Calculated properties

With PBE+D3(BJ), we obtain for CdCl2-type NiO₂ (started as C2/m) a structural energy difference relative to the I4/m form of -45.41 meV/atom.

With LDA+U, we obtain for rutile VO₂ (remark: doubtful: it includes the strain energy of another functional's geometry) a structural energy difference relative to the I4/m form of -83.86 meV/atom.

Calculations on tetragonal PbTiO3 (P4mm) with DFT (r2SCAN) yield a structural energy difference relative to the I4/m form of -5.24 meV/atom.

With DFT (r2SCAN), we obtain for Sr₂CdWO₆ (strontium cadmium tungsten oxide) (Pmmn, No. 59) a structural energy difference relative to the I4/m form of 51.50 meV/atom.